Simulation summary

## amorphous Al₂O₃ film surface with an areal OH density of 7.2/nm², MoCl5 adsorbed on a full inhibitor layer of phenol (bound by phenol + OH* → C6H5O* + H2O; 3.6 per nm²), less one molecule per cell,, surface cell area 1.11 nm²
optB88-vdW//r2SCAN+rVV10 results
remark: not checked against measurements; one patch of a glass that a learned potential made; the slab has a lower form
molecular adsorption energy (negative if bound): -1.42 eV

## gaseous InH2(iPr), name: dihydrido(isopropyl)indium
binary-encounter-Bethe (BEB) theory on Hartree-Fock orbitals with an ωB97M-V threshold results
remark: not checked against measurements
total electron-impact ionization cross section at 10 eV: 0.216 Å²
total electron-impact ionization cross section at 12 eV: 0.776 Å²
total electron-impact ionization cross section at 15 eV: 2.08 Å²
total electron-impact ionization cross section at 20 eV: 5.05 Å²
total electron-impact ionization cross section at 30 eV: 9.12 Å²
total electron-impact ionization cross section at 50 eV: 12.5 Å²

## bare Si(001)-2×1 surface, reaction Ge2H6(g) → Ge2H5* + H* (dissociative adsorption) at neighbouring atoms of two dimers in one row (bare Si and bare Si), 2.36 nm² supercell
HSE06-D3(BJ)//r2SCAN+rVV10 results
remark: not checked against measurements
adsorption energy before reaction (negative if bound): -0.92 eV
reaction energy (from the separated reactants to the product): -2.54 eV

## pair of neutral Sr and Cs atoms in vacuum, zero of energy at infinitely separated atoms, lowest electronic state obtained
scalar-relativistic LDA results
remark: not checked against measurements
interaction energy (0.8 Å apart): 619.3 eV
interaction energy (0.9 Å apart): 399.8 eV
interaction energy (1 Å apart): 270.7 eV
interaction energy (1.1 Å apart): 188.6 eV
interaction energy (1.2 Å apart): 133.5 eV
interaction energy (1.3 Å apart): 95.31 eV

## scandium trialuminide (No. 221), free-standing 0.72 nm thick (110) film, 5 atomic layers, Al-terminated on both sides, ordered H adlayer of 4.2 atoms/nm² on the top surface, T = 300 K, transport along [11̄0]
PBEsol on rescaled r2SCAN geometries results
remark: not checked against measurements
ballistic conductance per width: 5.37 G₀/nm
ballistic conductance per cross-sectional area: 0.578 ×10¹⁵ S/m²
ratio to the bulk's ballistic conductance per area: 1.00
ratio to the bulk's conductivity (at the same constant relaxation time): 0.672
ratio to the clean film's ballistic conductance (along the same crystal direction): 0.877

## the reaction Rh(CH2CHCH2)3* + O* → Rh(CH2CHCH2)2(CH2CHCH)* + OH* on Rh(111) precovered with 10.2 O per nm², 1.57 nm² cell
optB88-vdW//rev-vdW-DF2 results
remark: the same calculation in rev-vdW-DF2 missed its lab check on clean surfaces' barriers
activation barrier from the separately adsorbed reactants: 1.63 eV

## the gas-phase insertion Si(CH3)3(N(CH3)2) + SiH2 → CH3N(CH3)Si(CH3)2SiH2CH3
transition-state theory with Eckart tunneling on CCSD(T)//ωB97X-D3(BJ) results
remark: the same calculation in ωB97M-V missed its lab check on rates; may be far slower at low pressure
log10 of the rate constant in cm³ molecule⁻¹ s⁻¹ (100 °C, high-pressure limit): -20.4
log10 of the rate constant in cm³ molecule⁻¹ s⁻¹ (200 °C, high-pressure limit): -19.3
log10 of the rate constant in cm³ molecule⁻¹ s⁻¹ (300 °C, high-pressure limit): -18.5
log10 of the rate constant in cm³ molecule⁻¹ s⁻¹ (400 °C, high-pressure limit): -18.0

## gas-phase formation of Mo(SiH₃)F₄ and HF from MoF₅ and SiH₄ by silylation
ωB97X-D3(BJ) results
Mo-F distance (reacting bond in the first reactant): 1.81 Å
Mo-F Mayer bond order (reacting bond in the first reactant): 0.96
Hirshfeld charge on the Mo in the first reactant: 1.08 e
H-Si distance (reacting bond in the second reactant): 1.48 Å
H-Si Mayer bond order (reacting bond in the second reactant): 0.96

## gas-phase dissociation AlMe2(dmp) → AlMe(dmp) + CH3, dmp: 3-dimethylaminopropyl
B2GP-PLYP-D3(BJ)//ωB97X-D3(BJ) results
remark: not checked against measurements
bond dissociation energy at 0 K: 3.60 eV

## ZnInGaO4 (R3m), Ta on Ga's site, ordered model, charge +2, no free-carrier scattering, 1e20 defects/cm³, averaged over directions
r2SCAN + T-matrix and Boltzmann transport results
remark: this method missed its lab check on dopants that give free carriers; the defect's scattering is probably a little low; the real, disordered material conducts heat much less well
lattice thermal conductivity at 200 K: 31.5 W/(m K)
lattice thermal conductivity at 400 K: 14.7 W/(m K)
lattice thermal conductivity at 600 K: 9.72 W/(m K)

## reaction Pt(CH3)2(cod)(g) + SiH4(g) → PtSi(s) + 2 CH2CHCCH(g) + 4 H2(g) + 2 CH3(g), cod: 1,5-cyclooctadiene
ωB97M-V with measured sublimation enthalpies and rev-vdW-DF2's formation energy of the solid results
remark: this method missed its lab check
reaction enthalpy at 298 K: 6.13 eV

## vacancy-compensated La-doped Pca2₁ Hf₀.₅Zr₀.₅O₂, La on 6.25% of cation sites and vacancies on 1.56% of O sites, film orientation (111), biaxial strain +3%, alloy model: one Hf₁₅Zr₁₅La₂O₆₃ SQS, domain state: single, tensor axes: 1 = long axis, 3 = P direction from the fluorite reference
r2SCAN+rVV10 results
remark: not checked against measurements
elastic constant C44: 64 GPa
elastic constant C55: 32 GPa
elastic constant C66: 68 GPa